Crystal & Symmetry & System & Theory & Remark & Result \\
\hline
(110) cubic InMgRhZr surface & F-43m & 4.6 Å thick layer & PET-MAD-S 1.6 (machine-learned potential) & - & surface formation energy 1.2 J/m^2 \\
rhombohedral AlIn$_{4}$N$_{3}$P$_{2}$ & R3m & - & DFT-PBEsol & - & lowest Γ-point phonon frequency excluding acoustic modes (imaginary reported as negative) 34.20 cm⁻¹ \\
(11-20) rhombohedral GaRhSr$_{2}$ surface & R3m & 4.3 Å thick layer & vdW-DF-cx & - & workfunction 1.8 eV \\
tetragonal Cu$_{2}$Fe$_{4}$Ni$_{5}$Pt & I4/mmm & - & GAM & doubtful: it includes the strain energy of another functional's geometry & ΔH$_{f}$ 0.0 eV per atom \\
Mg6Rh2Pd & P-3m1 & (0001) surface, 16.9 Å film & DFT-PBEsol & - & electronic DOS in a window of about ±0.2 eV centered on the Fermi energy 0.326 states/eV per atom \\
tetragonal BNi$_{2}$Rh$_{4}$Ti$_{2}$ & I4/mmm & - & DFT-PBEsol & - & elastic stiffness constant C$_{33}$ 344.5 GPa; elastic stiffness constant C$_{44}$ 93.67 GPa; Poisson's ratio ν$_{H}$ in the Hill approximation 0.323; longitudinal sound speed in the polycrystalline material 6.280 km/s; polycrystalline transverse sound velocity 3.210 km/s; Debye characteristic temperature from elastic data 462.1 K \\
(100) tetragonal FePPd surface & P4/nmm & 10.8 Å thick layer & r2SCAN+rVV10 & - & workfunction 5.0 eV \\
monoclinic AsGaIn$_{3}$P$_{2}$Sb & Cm & - & MACE-MPA-0+D3(BJ) (machine-learned potential) & - & bulk modulus K 61 GPa \\